We ran HSE06 on r2SCAN+rVV10 geometries on the tetragonal (P42/nmc) phase of HfO₂ doped with Mg on 3.12% of cation sites, with 1.56% of the O sites vacant for charge compensation (Hf₃₁MgO₆₃ SQS supercell, one configuration, matched to the polar phase's (001) plane at 0% biaxial strain, own lowest-energy orientation) (remark: not checked against measurements; the tetragonal cell is distorted, and is tetragonal only on average; the atoms moved further after the cell was relaxed, which leaves some stress) and found that its theoretical energy gap (counting any defect levels) is 5.9 eV. We ran HSE06 on r2SCAN+rVV10 geometries on a rutile cell of 8 TiO₂ formula units with 2 Ti replaced with Ga and 1 O atom removed (most stable configuration found, (110)-oriented film, -2% in-plane biaxial strain, Cm symmetry) (remark: not checked against measurements; for one orientation of the dopants) and found that its theoretical energy gap is 3.8 eV. When antipolar orthorhombic (Pbca) Hf0.5Zr0.5O2 with La on 12.5% of the cation sites, Ge on 6.25% of the cation sites and compensating vacancies on 3.12% of the O sites (stress-free, one quasi-random Hf13Zr13La4Ge2O62 cell) is calculated with HSE06 on r2SCAN+rVV10 geometries (remark: not checked against measurements), the theoretical energy gap (counting any defect levels) is 5.3 eV. We ran DD-PBE0 on r2SCAN+rVV10 geometries on Ge-doped anatase TiO₂ (1 Ge replacing Ti per 16 f.u.) (P-4m2, stress-free) (remark: not checked against measurements) and found that its theoretical energy gap is 3.5 eV. We ran HSE06 on r2SCAN+rVV10 geometries on a rutile cell of 8 TiO₂ formula units with 2 Ti replaced with In and 1 O atom removed (minimum-energy arrangement among those tried, cell and ions relaxed to zero stress, Imm2) (remark: not checked against measurements) and found that its theoretical energy gap is 3.9 eV. We ran HSE06 on r2SCAN+rVV10 geometries on Al₀.₇₅Sc₀.₂₅N (wurtzite), Y content 16.7% of cation sites ((0001)-oriented film at +3% epitaxial strain, biaxial, one Al₂₈Sc₁₂Y₈N₄₈ special quasirandom structure, uniform switching through the hexagonal layered (h-BN-type) phase) and found that its theoretical energy gap (at the transition state) is 2.4 eV. When w-ZnO with a 180° domain wall on (21-30) (kinked IDB*, kink spacing 2½ cells, migrating by kink motion, -3% biaxial strain perpendicular to the polar axis) is calculated with HSE06 on r2SCAN+rVV10 geometries (remark: not checked against measurements; small changes of the gap are unreliable), the theoretical energy gap (of a single domain, on the supercell's k-mesh) is 2.5 eV, the theoretical energy gap (with the walls, on the supercell's k-mesh) is 2.5 eV, the valence band maximum relative to that of a single domain is 0.03 eV and the conduction band edge relative to a single domain's is 0.05 eV. When vacancy-compensated Ca-doped Pca2₁ HfO₂, Ca on 3.12% of cation sites and vacancies on 1.56% of O sites (Hf₃₁CaO₆₃ SQS supercell, one configuration, matched to the polar phase's (001) plane at -1% biaxial strain, own lowest-energy orientation) is calculated with DFT (LDA) (remark: not checked against measurements), the theoretical energy gap (counting any defect levels) is 3.6 eV.